crystal	system	theory	remark	log10(k$_f$/s⁻¹) at 200 °C	log10(k$_f$/s⁻¹) at 300 °C	log10(k$_f$/s⁻¹) at 400 °C	log10 of the reverse rate coefficient in s⁻¹ per surface site at 300 °C, for unit coverages of the reacting species
HCOOH* dissociation to COOH* and H* on the PhEt-covered Mo(110) surface (1.7 PhEt/nm²)	1.75 nm² cell, PhEt: ethylbenzene	harmonic transition-state theory on optB88-vdW//rev-vdW-DF2	the same calculation in rev-vdW-DF2 missed its lab check on clean surfaces' barriers; the barrier may be too high, as the path starts above the reactants' lowest state; the search may have missed a lower arrangement of the layer	8.7	9.5	10.1	3.7
the reaction Ru(cymene)* → Ru* + cymene* on Ru(10-15)	cymene: p-cymene	harmonic transition-state theory on RPBE//rev-vdW-DF2	DFT didn't follow the whole path; an earlier saddle may be higher	0.3	2.7	4.3	3.3
the reaction CH2CH(C)O* → CHCH(C)O* + H* on Rh(211)	-	harmonic transition-state theory on rev-vdW-DF2	this method missed its lab check on barriers	4.9	6.4	7.4	6.9
reaction SiI3* → SiI2* + I* on Si-terminated ZrSi2(021) (axes c < a < b)	-	harmonic transition-state theory on RPBE//rev-vdW-DF2	no saddle, as the path falls straight to the products	12.9	12.8	12.8	4.1